- gaseous [V(OiPr)4]2: PBE0-D3(BJ) (remark: a ground state's spin is unsure) μ 0.00 D, HOMO level -6.33 eV, calculated energy difference between the LUMO and the HOMO 4.43 eV, ZPVE 2076.0 kJ mol⁻¹, molar entropy under standard conditions of pressure, 298 K 1096 J/(mol K), strongest IR band position (harmonic) 658 cm^-1
- gaseous [ZnMe(OtBu)]2: PBE0-D3(BJ) μ 0.00 D, HOMO level -7.01 eV, calculated energy difference between the LUMO and the HOMO 6.57 eV, ZPVE 847.8 kJ mol⁻¹, molar entropy under standard conditions of pressure, 298 K 654 J/(mol K), strongest IR band position (harmonic) 980 cm^-1
- gaseous SiH(OSiH3), name: hydrido(siloxo)silicon: ωB97M-V without VV10//ωB97X-D3(BJ) dipole moment μ 0.68 D
- gaseous CClBrI2, name: bromochlorodiiodomethane: ωB97M-V without VV10//ωB97X-D3(BJ) dipole moment μ 0.46 D
- gaseous cyclo[C(CH2CH3)(SiI3)CHCHCHCH]: PBE0-D3(BJ) molecular dipole moment 2.11 D, HOMO energy -6.77 eV, calculated ε_LUMO − ε_HOMO 4.76 eV, zero-point vibrational energy 377.2 kJ mol⁻¹, molar entropy in the standard state at 298 K 512 J/(mol K)
- single gas-phase pair of neutral Y and Ba atoms, μ < 0 if Ba is δ−, lowest-energy electronic solution found: scalar-relativistic r2SCAN dipole at 2.4 Å internuclear separation 4.28 D, dipole at 2.6 Å internuclear separation 4.36 D, dipole at 2.8 Å internuclear separation 4.72 D
- gaseous ZrCl4(thf), thf: tetrahydrofuran: PBE0-D3(BJ) μ 6.84 D, HOMO level -8.67 eV, calculated energy difference between the LUMO and the HOMO 6.50 eV, ZPVE 326.6 kJ mol⁻¹, molar entropy under standard conditions of pressure, 298 K 503 J/(mol K), strongest IR band position (harmonic) 399 cm^-1
- single gas-phase pair of neutral Cu and I atoms, μ < 0 if I is δ−, lowest-energy electronic solution found: scalar-relativistic r2SCAN dipole at 2.2 Å internuclear separation -3.61 D